Simulation summary

ordered Cs0.5K0.5HCl2 (I422); HSE06; ΔHf: -1.33 eV/atom
defect stannite ZnIn2Se4 (I-42m); PBEsol; ΔHf: -0.56 eV/atom
AgAlSnSe4 (I-4); r2SCAN; ΔHf: -0.60 eV/atom
ordered In0.2Ga0.8Bi (I-4m2); HSE06; ΔHf: -0.04 eV/atom
potassium zinc lead oxide (K2ZnPbO4) (P2/m); HSE06; ΔHf: -1.22 eV/atom
Fr2KScI6 (Fm-3m); SCAN+rVV10; ΔHf: -1.81 eV/atom
PbHg4Se4Te (I-4m2); PBEsol; ΔHf: -0.19 eV/atom
intermetallic Ti2Fe (Cmcm); r2SCAN; ΔHf: -0.12 eV/atom
calcium lanthanum nickel arsenide (CaLaNi2As2) (P-3m1); SevenNet-0 (machine-learned potential); ΔHf: -0.96 eV/atom
RbCsAgAu3P2 (Cm); r2SCAN; ΔHf: -0.42 eV/atom
intermetallic Ba2AgCu (P4/mmm); PBEsol; ΔHf: -0.04 eV/atom
ordered In0.6Ga0.4As0.2P0.8 (R3m); PET-MAD-S 1.6 (machine-learned potential); ΔHf: -0.38 eV/atom
titanium indium aluminum carbide (Ti2InAlC) (P4/mmm); rMS-RPBEl; ΔHf: -0.37 eV/atom
NaLiLaScTe4 (P2/m); r²SCAN+rVV10 (remark: doubtful: it includes the strain energy of another functional's geometry); ΔHf: -1.50 eV/atom
PtAl7 (P2/m); MACE-MPA-0 (machine-learned potential); ΔHf: -0.22 eV/atom
YSb (P63/mmc); PBEsol; ΔHf: -1.06 eV/atom [lab value: YSb (NaCl type, Fm-3m): formation enthalpy -53 kcal/mol]
Sc2GeSi2 (P4/mbm); PBEsol; ΔHf: -0.67 eV/atom
bismuth selenochloride (Pmmn); SevenNet-l3i5+D3(BJ) (machine-learned potential); ΔHf: -0.70 eV/atom
TiRu2 (Cmmm); rSCAN (remark: doubtful: it includes the strain energy of another functional's geometry); ΔHf: -0.29 eV/atom
Ti2Pt2NiCuZn2 (P-4m2); HSE06; ΔHf: -0.62 eV/atom
intermetallic NbZr2Zn3 (P4/mmm); SOGGA; ΔHf: -0.17 eV/atom
AlInGaAsP2 (C222_1); SOGGA; ΔHf: -0.29 eV/atom
tantalum cobalt boride (TaCo2B4) (Immm); BEEF-vdW; ΔHf: -0.51 eV/atom
Sr3AsClBr2 (P4/mmm); PBEsol; ΔHf: -1.98 eV/atom